We ran HSE06 on Si on Hf's site next to Si on Hf's site in HfSiO4 (I41/amd) (charge -1, spin 1/2, about C1 symmetry, nucleus: Si with 4 O at 1.60 to 1.68 Å, part of the defect, 2.89 Å from the atom with the most spin) (remark: this charge is never the stable one; the isotropic part lacks core polarization) and found that its isotropic ²⁹Si hyperfine coupling a is 7.09 MHz and its axial ²⁹Si hyperfine coupling b (A∥ = a + 2b) is -1.81 MHz. We ran DD-PBE0 on HSE06 geometries on the Ge_Si–O_C complex in 4H-carborundum (4H polytype, charge +1, spin 1/2, on the hexagonal site of C and the quasi-cubic site of Si, about Cs symmetry, nucleus: Si with 4 C at 1.87 to 1.89 Å, 3.09 Å from the atom with the most spin, mean of 2 alike) (remark: the isotropic part lacks core polarization) and found that its isotropic ²⁹Si hyperfine coupling a is -19.1 MHz and its axial ²⁹Si hyperfine coupling b (A∥ = a + 2b) is -0.95 MHz. When the Al_Si–Si_N complex in β-trisilicon tetranitride (charge +1, spin 1/2, on the N site with 3 Si at a mean 1.73 Å, about C1 symmetry, nucleus: Si with 4 N at 1.71 to 1.76 Å, 4.13 Å from the atom with the most spin) is calculated with r²SCAN on HSE06 geometries (remark: this charge is never the stable one; the isotropic part lacks core polarization), the isotropic ²⁹Si hyperfine coupling a is -15.3 MHz and the axial ²⁹Si hyperfine coupling b (A∥ = a + 2b) is -1.71 MHz. When the Zr_Si–Oᵢ complex in alpha-quartz silicon(IV) oxide (P3₂21) (charge +1, spin 1/2, about C1 symmetry, nucleus: Si with 4 O at 1.60 to 1.63 Å, 4.16 Å from the atom with the most spin) is calculated with DD-PBE0 on HSE06 geometries (remark: the isotropic part lacks core polarization), the isotropic ²⁹Si hyperfine coupling a is 0.09 MHz and the axial ²⁹Si hyperfine coupling b (A∥ = a + 2b) is -0.21 MHz. When the Ir_Si defect in zinc-blende Si₀.₅Ge₀.₅ (F4̄3m) (an ordered alloy, charge 0, spin 1/2, about C3v symmetry, nucleus: Si with 4 Ge at 2.40 Å, 7.78 Å from the atom with the most spin, mean of 3 alike) is calculated with DD-PBE0 on HSE06 geometries (remark: rough, as it's sensitive to the k-mesh; the isotropic part lacks core polarization), the isotropic ²⁹Si hyperfine coupling a is -5.32 MHz and the axial ²⁹Si hyperfine coupling b (A∥ = a + 2b) is -1.40 MHz. We ran DD-PBE0 on HSE06 geometries on the Al_Si–Al_Si complex in sinoite (disilicon dinitride oxide) (charge 0, spin 1, about C1 symmetry, nucleus: Si with 1 O at 1.61 Å and 3 N at 1.70 to 1.76 Å, 4.35 Å from the atom with the most spin) (remark: the isotropic part lacks core polarization) and found that its isotropic ²⁹Si hyperfine coupling a is 13.2 MHz and its axial ²⁹Si hyperfine coupling b (A∥ = a + 2b) is -0.11 MHz. We ran HSE06 on Zn on Si's site next to interstitial Cr in diamond cubic Si (Fd-3m) (charge +1, spin 3/2, about C3v symmetry, nucleus: Si with 4 Si at 2.34 to 2.40 Å and 1 Cr at 2.57 Å, 2.57 Å from the atom with the most spin, mean of 3 alike) (remark: may be spin-contaminated; the isotropic part lacks core polarization) and found that its isotropic ²⁹Si hyperfine coupling a is 5.99 MHz and its axial ²⁹Si hyperfine coupling b (A∥ = a + 2b) is 1.31 MHz. We ran HSE06 on the Si_Hf–Oᵢ complex in ferroelectric orthorhombic hafnium(IV) oxide (charge +1, spin 1/2, about C1 symmetry, nucleus: Si with 6 O at 1.72 to 1.89 Å, part of the defect, 1.81 Å from the atom with the most spin) (remark: the electron may be partly the host's own; the isotropic part lacks core polarization) and found that its isotropic ²⁹Si hyperfine coupling a is 15.9 MHz and its axial ²⁹Si hyperfine coupling b (A∥ = a + 2b) is -0.81 MHz. When Mg on Zr's site next to Si on Zr's site in monoclinic ZrO2 (P21/c) (charge -1, spin 1/2, about C1 symmetry, nucleus: Si with 4 O at 1.60 to 1.68 Å, part of the defect, 3.28 Å from the atom with the most spin) is calculated with PBEsol on HSE06 geometries (remark: this charge is never the stable one; the isotropic part lacks core polarization), the isotropic ²⁹Si hyperfine coupling a is 2.33 MHz and the axial ²⁹Si hyperfine coupling b (A∥ = a + 2b) is -0.42 MHz. When the V_Zr defect in tetragonal ZrSiO₄ (zirconium(IV) silicate) (I4₁/amd) (charge -1, spin 1/2, about C1 symmetry, nucleus: Si with 4 O at 1.61 to 1.70 Å, 1.7 Å from the atom with the most spin) is calculated with HSE06 (remark: this charge is never the stable one; the state is in doubt; the isotropic part lacks core polarization), the isotropic ²⁹Si hyperfine coupling a is 32.9 MHz and the axial ²⁹Si hyperfine coupling b (A∥ = a + 2b) is -1.01 MHz. When the Si_B–Si_B complex in cubic boron nitride (charge +1, spin 1/2, about C2v symmetry, nucleus: Si with 4 N at 1.70 to 1.73 Å, part of the defect and with the most spin, mean of 2 alike) is calculated with HSE06 (remark: the isotropic part lacks core polarization), the isotropic ²⁹Si hyperfine coupling a is -61.3 MHz and the axial ²⁹Si hyperfine coupling b (A∥ = a + 2b) is -23.6 MHz.